## NaGaH (R-3m, #166)
r2SCAN results
remark: doubtful
avg. NN distance rNN: 1.908 Å

## SrCaCdAsSb (Cmc2₁, #36), +2% strain along [100], no Poisson relaxation
r2SCAN results
strain-induced change in total energy: 3.422 meV atom⁻¹
uniaxial normal stress (compression negative): 1.819 GPa

## MgAs₂O₆ (C2/m, #12)
LDA results
formation enthalpy: -1.56 eV/atom

## RbAcSeTe (R3m, #160), using the KAcSeTe cell parameters
r2SCAN results
remark: without LO-TO splitting
ω_max(Γ): 135 cm^-1

## CaPtAs₂O₈ (C2/m, #12), +2% (001) biaxial strain, out-of-plane dimension fixed
PBEsol results
lowest optical-branch frequency at the BZ center (negative for an imaginary mode): 75.32 cm^-1
average high-frequency dielectric constant: 4.309
polarization-averaged long-wavelength refractive index: 2.076

## MoAlB₄ (P6/mmm, #191)
MACE-MPA-0 (machine-learned potential) results
lowest optical-branch frequency at the BZ center (negative for an imaginary mode): 154.6 cm^-1

## Cs3RbAu2P2 (Pm)
PET-MAD-S 1.6 (machine-learned potential) results
atomic volume: 34.2 Å³ per atom

## RuN₂ (Pnnm, #58), under 6 GPa pressure
r2SCAN results
remark: without LO-TO splitting
ω_max(Γ): 1034 cm^-1

## Al₃P₂As (Imm2, #44), ε_biax = -1.6% in the (001) plane
r2SCAN results
calculated direct gap Eg,dir: 1.883 eV

## CaZnLaAg (P4mm, #99)
HSE06 results
formation enthalpy: -0.28 eV/atom

## Ag₄Al (Immm, #71)
r2SCAN results
density ρ: 9.060 g/cc
avg. NN distance rNN: 2.836 Å
unit-cell edge length a: 2.912 Å
cell length b: 3.950 Å
length of lattice vector c: 14.61 Å
avg. NN distance at the Al site (12 neighbors): 2.854 Å

## Rh₅Ir (P4/mmm, #123)
MS-PBEl results
formation enthalpy: -0.01 eV/atom